Simulation summary

With LAK on r2SCAN geometries, we obtain for InP (F-43m) with Y on 3.12% of the In sites (6.1×10²⁰ cm⁻³) (periodic array of neutral dopants, at the undoped r2SCAN+rVV10 lattice, no spin-orbit coupling) (remark: not checked against measurements) a theoretical bandgap of the undoped material of 1.599 eV and a theoretical eigenvalue gap between occupied and empty bands of the doped system on the k-mesh used of 1.705 eV. Calculations on Zr-doped 2H-MoS2 (P63/mmc) with 2% of Mo sites substituted (3.7×10²⁰ cm⁻³) (bulk layered crystal, periodic array of neutral dopants, at the undoped r2SCAN+rVV10 lattice, no spin-orbit coupling) with TASK on r2SCAN+rVV10 geometries (remark: not checked against measurements; the band edge that is followed isn't the host's outermost in this method) yield a theoretical bandgap of the undoped material of 1.226 eV. With LAK on r2SCAN geometries, we obtain for ZnO (P63mc) at a doping level of 1.2×10²¹ cm⁻³ (2.78% substitution of Zn by Pb) (periodic array of neutral dopants, at the undoped r2SCAN lattice, no spin-orbit coupling) (remark: not checked against measurements) a theoretical bandgap of the undoped material of 1.465 eV and a theoretical eigenvalue gap between occupied and empty bands of the doped system on the k-mesh used of 1.350 eV. Calculations on α-Ga2O3 (R-3c) with Nb/(Nb+Ga) = 6.25% (2.6×10²¹ cm⁻³) (periodic array of neutral dopants, at the undoped r2SCAN lattice, no spin-orbit coupling) with HSE06 on r2SCAN geometries (remark: not checked against measurements) yield a theoretical bandgap of the undoped material of 4.616 eV. Calculations on GaAlAs2 (P-4m2) doped with beryllium to 6.8×10²⁰ cm⁻³ (6.25% of the aluminum sites) (ordered alloy, periodic array of neutral dopants, at the undoped r2SCAN lattice, no spin-orbit coupling) with DFT (r2SCAN) (remark: not checked against measurements) yield a theoretical bandgap of the undoped material of 1.448 eV. Calculations on Sn-doped InAlP2 (P-4m2, 1.4×10²¹ cm⁻³, 12.5% of Al sites substituted) (ordered alloy, periodic array of neutral dopants, at the undoped r2SCAN lattice, no spin-orbit coupling) with LAK on r2SCAN geometries (remark: not checked against measurements) yield a theoretical bandgap of the undoped material of 2.322 eV. Calculations on AlAs:O (F-43m, N_O = 6.8×10²⁰ cm⁻³, 3.12% of As sites) (periodic array of neutral dopants, at the undoped r2SCAN lattice, site symmetry 3m, no spin-orbit coupling) with TASK on r2SCAN geometries (remark: not checked against measurements) yield a theoretical bandgap of the undoped material of 2.452 eV.